1. lithium silver manganese iodide LiAgMnI<sub>4</sub> (space group I-4): r2SCAN+U+rVV10 rms displacement at 298 K (I, c) 0.187 Å, rms displacement at 298 K (I, perpendicular to c) 0.185 Å
2. LiCl·H<sub>2</sub>O (space group Cmcm): r2SCAN rms displacement at 298 K (H, a) 0.169 Å, rms displacement at 298 K (H, b) 0.211 Å, rms displacement at 298 K (H, c) 0.194 Å, rms displacement at 298 K (Cl, a) 0.128 Å, rms displacement at 298 K (Cl, b) 0.144 Å, rms displacement at 298 K (Cl, c) 0.131 Å
3. Na<sub>5</sub>AgGe<sub>2</sub>S<sub>7</sub> (space group C2/c): r2SCAN rms displacement at 298 K (Na, a) 0.175 Å, rms displacement at 298 K (Na, b) 0.170 Å, rms displacement at 298 K (Na, c) 0.163 Å, rms displacement at 298 K (Ag, a) 0.287 Å, rms displacement at 298 K (Ag, b) 0.145 Å, rms displacement at 298 K (Ag, c) 0.163 Å
4. RbCuHfSe<sub>2</sub>S (space group Cmcm): r2SCAN rms displacement at 298 K (S, a) 0.093 Å, rms displacement at 298 K (S, b) 0.106 Å, rms displacement at 298 K (S, c) 0.078 Å
5. lithium gallium vanadium oxide LiGaV<sub>4</sub>O<sub>8</sub> (space group I-4): r2SCAN+U rms displacement at 298 K (Li, c) 0.095 Å, rms displacement at 298 K (Li, perpendicular to c) 0.096 Å, rms displacement at 298 K (Ga, c) 0.061 Å, rms displacement at 298 K (Ga, perpendicular to c) 0.062 Å, rms displacement at 298 K (V, c) 0.062 Å, rms displacement at 298 K (V, perpendicular to c) 0.062 Å
6. calcium nickel manganese oxide Ca<sub>3</sub>NiMnO<sub>6</sub> (space group R-3c): r2SCAN+U rms displacement at 298 K (Ca, c) 0.074 Å, rms displacement at 298 K (Ca, perpendicular to c) 0.074 Å, rms displacement at 298 K (Ni, c) 0.063 Å, rms displacement at 298 K (Ni, perpendicular to c) 0.081 Å, rms displacement at 298 K (Mn, c) 0.054 Å, rms displacement at 298 K (Mn, perpendicular to c) 0.056 Å
7. copper tantalum sulfide CuTaS<sub>3</sub> (space group Pnma): r2SCAN rms displacement at 298 K (S, a) 0.091 Å, rms displacement at 298 K (S, b) 0.084 Å, rms displacement at 298 K (S, c) 0.090 Å
8. ScOF (space group P2<sub>1</sub>/c): r2SCAN rms displacement at 298 K (F, a) 0.088 Å, rms displacement at 298 K (F, b) 0.102 Å, rms displacement at 298 K (F, c) 0.105 Å
9. CaHf<sub>4</sub>(PO<sub>4</sub>)<sub>6</sub> (space group R-3): r2SCAN rms displacement at 298 K (O, c) 0.118 Å, rms displacement at 298 K (O, perpendicular to c) 0.115 Å
10. cesium yttrium selenide CsYSe<sub>4</sub> (space group P4/nbm): r2SCAN+rVV10 rms displacement at 298 K (Cs, c) 0.129 Å, rms displacement at 298 K (Cs, perpendicular to c) 0.162 Å, rms displacement at 298 K (Y, c) 0.122 Å, rms displacement at 298 K (Y, perpendicular to c) 0.092 Å, rms displacement at 298 K (Se, c) 0.125 Å, rms displacement at 298 K (Se, perpendicular to c) 0.105 Å
11. Sr-Pd-Sn compound SrPdSn<sub>3</sub> (space group I4mm): r2SCAN rms displacement at 298 K (Sr, c) 0.141 Å, rms displacement at 298 K (Sr, perpendicular to c) 0.132 Å, rms displacement at 298 K (Pd, c) 0.111 Å, rms displacement at 298 K (Pd, perpendicular to c) 0.111 Å, rms displacement at 298 K (Sn, c) 0.115 Å, rms displacement at 298 K (Sn, perpendicular to c) 0.111 Å
12. CaGeSeO<sub>6</sub> (space group P312): r2SCAN rms displacement at 298 K (O, c) 0.082 Å, rms displacement at 298 K (O, perpendicular to c) 0.074 Å
13. ordered Mg<sub>0.5</sub>Hg<sub>0.5</sub>Te (space group I-42d): r2SCAN+rVV10 rms displacement at 298 K (Mg, c) 0.150 Å, rms displacement at 298 K (Mg, perpendicular to c) 0.150 Å, rms displacement at 298 K (Hg, c) 0.183 Å, rms displacement at 298 K (Hg, perpendicular to c) 0.193 Å, rms displacement at 298 K (Te, c) 0.140 Å, rms displacement at 298 K (Te, perpendicular to c) 0.141 Å
14. hcp Ni (space group P63/mmc): r2SCAN rms displacement at 298 K (Ni, c) 0.072 Å, rms displacement at 298 K (Ni, perpendicular to c) 0.068 Å
15. Ba<sub>2</sub>RhOF<sub>6</sub> (space group Cc): r2SCAN rms displacement at 298 K (Ba, a) 0.095 Å, rms displacement at 298 K (Ba, b) 0.097 Å, rms displacement at 298 K (Ba, c) 0.087 Å, rms displacement at 298 K (Rh, a) 0.081 Å, rms displacement at 298 K (Rh, b) 0.084 Å, rms displacement at 298 K (Rh, c) 0.066 Å
16. Al<sub>2</sub>SiTe (space group I-42d): r2SCAN+rVV10 rms displacement at 298 K (Al, c) 0.105 Å, rms displacement at 298 K (Al, perpendicular to c) 0.106 Å, rms displacement at 298 K (Si, c) 0.096 Å, rms displacement at 298 K (Si, perpendicular to c) 0.101 Å, rms displacement at 298 K (Te, c) 0.096 Å, rms displacement at 298 K (Te, perpendicular to c) 0.095 Å